Computed values

- Ge dangling bond (backed by two Si and one Ge) with added OH near the interface of SiO2 on relaxed Si0.25Ge0.75(001), 1.4 Å into the Si0.25Ge0.75 from interface 1: HISS (remark: one site in one model; shallow levels aren't counted; a lower structure may be missing; its depth differs with its charge) charge state with the lowest formation energy at every Fermi level in the Si0.25Ge0.75 gap 0.00 e